Computed values

PET-OMAD-S (machine-learned potential) run on tetragonal divanadium carbide (I4/mcm) finished: wavenumber of the lowest-lying optical phonon at the Brillouin zone centre (negative if imaginary) = 181.1 cm^-1
MACE-MPA-0+D3(BJ) (machine-learned potential) run on hexagonal GaInSSe (P63mc) finished: wavenumber of the lowest-lying optical phonon at the Brillouin zone centre (negative if imaginary) = 20.20 cm^-1
SevenNet-l3i5 (machine-learned potential) run on orthorhombic WYP3 (Cmcm) (remark: doubtful: it relaxed to a cell whose proportions differ from the given one's by over 8%) finished: wavenumber of the lowest-lying optical phonon at the Brillouin zone centre (negative if imaginary) = 56.62 cm^-1
MACE-MPA-0 (machine-learned potential) run on trigonal Co2IrTi3 (P-3m1) finished: wavenumber of the lowest-lying optical phonon at the Brillouin zone centre (negative if imaginary) = 51.88 cm^-1
PBEsol run on tetragonal thallium monotelluride (I4/mcm), on the lattice of TlSe finished: wavenumber of the lowest-lying optical phonon at the Brillouin zone centre (negative if imaginary) = 21.59 cm^-1
SevenNet-l3i5 (machine-learned potential) run on tetragonal Nb6Co (I4/mmm) finished: wavenumber of the lowest-lying optical phonon at the Brillouin zone centre (negative if imaginary) = 36.56 cm^-1
SevenNet-0 (machine-learned potential) run on tetragonal NiFe2B2 (P4/mbm) finished: wavenumber of the lowest-lying optical phonon at the Brillouin zone centre (negative if imaginary) = 140.5 cm^-1
PET-OMat-S (machine-learned potential) run on Heusler Ni2MnSb finished: wavenumber of the lowest-lying optical phonon at the Brillouin zone centre (negative if imaginary) = 124.4 cm^-1
r2SCAN+D3(BJ) run on orthorhombic C2H2N2S (Pnma), at 4 GPa finished: wavenumber of the lowest-lying optical phonon at the Brillouin zone centre (negative if imaginary) = 28.03 cm^-1
EAM (force field) run on tetragonal CuZrMg2 (I4/mmm) finished: wavenumber of the lowest-lying optical phonon at the Brillouin zone centre (negative if imaginary) = 88.66 cm^-1
MACE-MPA-0 (machine-learned potential) run on tetragonal Cu2NiTi (P4/nmm) finished: wavenumber of the lowest-lying optical phonon at the Brillouin zone centre (negative if imaginary) = 80.86 cm^-1
PET-OMat-S (machine-learned potential) run on tetragonal PtCo2Hf2 (P4/mbm) finished: wavenumber of the lowest-lying optical phonon at the Brillouin zone centre (negative if imaginary) = 56.11 cm^-1
PBEsol run on orthorhombic Ta5Zr3N8 (Amm2) finished: wavenumber of the lowest-lying optical phonon at the Brillouin zone centre (negative if imaginary) = 114.8 cm^-1
MACE-MPA-0 (machine-learned potential) run on Ti3NbFe (C2/m) finished: wavenumber of the lowest-lying optical phonon at the Brillouin zone centre (negative if imaginary) = 81.33 cm^-1
MACE-MPA-0 (machine-learned potential) run on tetragonal Mo2Pb2NO5 (P4/mmm) finished: wavenumber of the lowest-lying optical phonon at the Brillouin zone centre (negative if imaginary) = -81.40 cm^-1
PET-OMat-S (machine-learned potential) run on tetragonal AlCo5Ti4 (P4/mmm) finished: wavenumber of the lowest-lying optical phonon at the Brillouin zone centre (negative if imaginary) = 74.73 cm^-1
LDA run on tetragonal MnTiS8 (P422) finished: wavenumber of the lowest-lying optical phonon at the Brillouin zone centre (negative if imaginary) = -143.6 cm^-1
PBEsol run on orthorhombic In2Ag5 (Cccm) finished: wavenumber of the lowest-lying optical phonon at the Brillouin zone centre (negative if imaginary) = -29.61 cm^-1
PET-OMAD-S (machine-learned potential) run on orthorhombic Pb3SSeTe (Imm2) finished: wavenumber of the lowest-lying optical phonon at the Brillouin zone centre (negative if imaginary) = -51.57 cm^-1
PBEsol run on LuInCr2O8 (P-3m1) finished: wavenumber of the lowest-lying optical phonon at the Brillouin zone centre (negative if imaginary) = -27.80 cm^-1, relative permittivity ε_r (electronic contribution, averaged over directions) = 4.640, orientationally averaged refractive index in the long-wavelength limit = 2.154
PET-OMat-S+D3(BJ) (machine-learned potential) run on triclinic C14H22Cl2Cu2N4O2 (P-1) finished: wavenumber of the lowest-lying optical phonon at the Brillouin zone centre (negative if imaginary) = 34.92 cm^-1
PET-MAD-S 1.6 (machine-learned potential) run on K2LiAs (Cmcm) finished: wavenumber of the lowest-lying optical phonon at the Brillouin zone centre (negative if imaginary) = 67.56 cm^-1
PET-OMat-S (machine-learned potential) run on tetragonal scandium niobate (P-4m2) finished: wavenumber of the lowest-lying optical phonon at the Brillouin zone centre (negative if imaginary) = -130.4 cm^-1
PET-MAD-S 1.6+D3(BJ) (machine-learned potential) run on BNH2 (P43212) finished: wavenumber of the lowest-lying optical phonon at the Brillouin zone centre (negative if imaginary) = 43.68 cm^-1